Computed values

According to DFT (PBEsol), K4AgAuP2 (Cm) has an energy relative to the C2/m ordering with 100% unlike pairs of 0.571 meV per atom.